Computed values

- Hf4Cu2Zn5 (space group P2/m): r2SCAN meta-GGA hyperbolic bandwidth 0.00 eV, ⟨ε2^inter⟩ (800–2500 nm) 47
- Ca3Mg4Rh4 (space group Immm): r2SCAN meta-GGA hyperbolic bandwidth 0.00 eV, ⟨ε2^inter⟩ (800–2500 nm) 38
- AuBi (space group P6_3/mmc): r2SCAN+rVV10 hyperbolic bandwidth 0.00 eV, ⟨ε2^inter⟩ (800–2500 nm) 15
- BaLaSe2 (space group P63/mmc): r2SCAN+rVV10 hyperbolic bandwidth 0.00 eV, ⟨ε2^inter⟩ (800–2500 nm) 5.2
- TaSe2 (space group R-3m): r2SCAN+rVV10 hyperbolic bandwidth 0.45 eV, ⟨ε2^inter⟩ (800–2500 nm) 13
- Ca5Pd2Pt (space group I4/mcm): r2SCAN meta-GGA hyperbolic bandwidth 0.00 eV, ⟨ε2^inter⟩ (800–2500 nm) 32
- La2CuZn3 (space group Fmmm): r2SCAN meta-GGA hyperbolic bandwidth 0.00 eV, ⟨ε2^inter⟩ (800–2500 nm) 43
- Ca2Pd2Al (space group Fdd2): r2SCAN meta-GGA hyperbolic bandwidth 0.00 eV, ⟨ε2^inter⟩ (800–2500 nm) 44
- ZnIn2Ga6 (space group P2/m): r2SCAN meta-GGA hyperbolic bandwidth 0.00 eV, ⟨ε2^inter⟩ (800–2500 nm) 90
- Pd3Al2 (space group P63/mmc): r2SCAN meta-GGA hyperbolic bandwidth 0.00 eV, ⟨ε2^inter⟩ (800–2500 nm) 48
- YRuGa5 (space group P4/mmm): r2SCAN meta-GGA hyperbolic bandwidth 0.00 eV, ⟨ε2^inter⟩ (800–2500 nm) 30
- CaAu4Ga4 (space group P4_2/nmc): r2SCAN meta-GGA hyperbolic bandwidth 0.00 eV, ⟨ε2^inter⟩ (800–2500 nm) 51
- Ca2Rh3GaSi4 (space group P-4m2): r2SCAN meta-GGA hyperbolic bandwidth 0.00 eV, ⟨ε2^inter⟩ (800–2500 nm) 39
- Zr6RuSn2 (space group P-62m): r2SCAN meta-GGA hyperbolic bandwidth 0.00 eV, ⟨ε2^inter⟩ (800–2500 nm) 32
- Ti5Zn2Ga (space group I4/mmm): r2SCAN meta-GGA hyperbolic bandwidth 0.00 eV, ⟨ε2^inter⟩ (800–2500 nm) 39
- ThCr2Si2-type LaPd2As2: r2SCAN meta-GGA hyperbolic bandwidth 0.00 eV, ⟨ε2^inter⟩ (800–2500 nm) 27
- BaY4Au5 (space group P4/mmm): r2SCAN meta-GGA hyperbolic bandwidth 0.00 eV, ⟨ε2^inter⟩ (800–2500 nm) 33
- Ti4Ta2NbMo2 (space group P-1): r2SCAN meta-GGA hyperbolic bandwidth 0.00 eV, ⟨ε2^inter⟩ (800–2500 nm) 57
- Ag5ZnAl6 (space group C2/m): r2SCAN meta-GGA hyperbolic bandwidth 0.00 eV, ⟨ε2^inter⟩ (800–2500 nm) 42
- Pt3ZnAl2 (space group P4/mmm): r2SCAN meta-GGA hyperbolic bandwidth 0.00 eV, ⟨ε2^inter⟩ (800–2500 nm) 16
- CaNiCuAs2 (space group I-4m2): r2SCAN meta-GGA hyperbolic bandwidth 0.00 eV, ⟨ε2^inter⟩ (800–2500 nm) 23
- ScRhAl (space group Imma): r2SCAN meta-GGA hyperbolic bandwidth 0.00 eV, ⟨ε2^inter⟩ (800–2500 nm) 35
- Ag4Zn5Ga (space group P4/mmm): r2SCAN meta-GGA hyperbolic bandwidth 0.00 eV, ⟨ε2^inter⟩ (800–2500 nm) 40
- LaPtGaSi (space group Cmcm): r2SCAN meta-GGA hyperbolic bandwidth 0.00 eV, ⟨ε2^inter⟩ (800–2500 nm) 22